{"formula": "RbNaPb2Sb2", "sg": "No. 156", "xc": "GGA-PBEsol", "isotropic shear modulus μ (Hill approximation) [GPa]": 10.68, "Hill-averaged Young's modulus [GPa]": 27.37, "stiffness matrix element C11 [GPa]": 39.63, "stiffness matrix element C12 [GPa]": 15.26, "stiffness matrix element C13 [GPa]": 15.35, "stiffness matrix element C33 [GPa]": 23.31}
{"formula": "Mn4Co8Sn3Si", "sg": "No. 166", "xc": "GGA-PBEsol", "atomic volume [Å³ per atom]": 12.3}